orthorhombic elemental tin (space group Cmcm, no. 63), biaxial ε∥ = +3%, (001) plane by DFT-LDA (remark: doubtful) → theoretical Eg 0.00 eV [experiment: unstrained Sn (α (gray tin), Fd-3m): band gap 0.0 eV (zero-gap)]
monoclinic CsLiTeBr4Cl2 (space group C2, no. 5), under 8 GPa pressure by TASK (remark: doubtful) → electron effective mass 2.04 m_e